When a free-standing (001) film of 6 cation layers cut from tetragonal (P42/nmc) HfO2 (indexed on a 3.6 × 3.6 × 5.2 Å cell, with 1 NH3 taken up on each face per 25 Å² cell) is calculated with one-shot HSE06 on r2SCAN+rVV10 orbitals and geometries (remark: not checked against measurements; the film left that phase as it relaxed, and what it became depends on the search), the slab energy in excess of the bulk crystal and free NH3 at 0 K, divided by the total area of both surfaces is 0.423 J m⁻², the E_rel w.r.t. monoclinic P21/c bulk and NH3(g) at 0 K is 267.4 meV per cation and the binding energy per adsorbed NH3 relative to the pristine film (negative for favorable binding) is -1.443 eV.
We ran r2SCAN on r2SCAN+rVV10 geometries on a free-standing (011) film of 8 cation layers cut from polar orthorhombic (Pca21) ZrO2 (polar axis c, 1×2 cell, with 3 × (OH⁻ added on the positive face and H⁺ added on the negative face) per 76 Å² cell) (remark: not checked against measurements; includes the effect of the field from its faces' net charge; it may have no barrier to the lower form; only metastable) and found that its slab energy in excess of the bulk crystal and free H2O at 0 K, divided by the total area of both surfaces is 0.934 J m⁻² and its E_rel w.r.t. monoclinic P21/c bulk and H2O(g) at 0 K is 325.6 meV per cation.
We ran PBEsol on r2SCAN+rVV10 geometries on a free-standing (001) slab of polar orthorhombic (Pca21) Hf0.5Zr0.5O2 with 6 cation layers (polar axis c, Hf and Zr in alternate planes, with 2 × (O added as a peroxide) on each face per 26 Å² cell, faces named by its polarization as cut) (remark: not checked against measurements; the film left that phase as it relaxed, and what it became depends on the search) and found that its slab energy in excess of the bulk crystal and free O2 at 0 K, divided by the total area of both surfaces is 1.758 J m⁻², its E_rel w.r.t. monoclinic P21/c bulk and O2(g) at 0 K is 539.5 meV per cation and its vacuum level difference between the polar faces (positive minus negative) is -1.00 eV.